[HLE17] K₂B₄BiPO₁₂ (space group P1̄) (remark: doubtful): direction-averaged hole mass m_h (harmonic mean) = 4.100 mₑ